Simulation summary

1. fluorinated rutile SnO2(110), with 4.7 terminal F and 4.7 bridging F per nm², after adsorbing 6.2 HF per nm², 1.29 nm² cell: r2SCAN+rVV10 (remark: a rebuilt layer, which a real surface needn't reach; from a provisional projection; sensitive to the slab's thickness) mean ICOHP for F-Sn pairs where the added F binds to 1 Sn -5.54 eV, mean ICOBI per F–Sn bond, added F with 1 Sn neighbours 0.52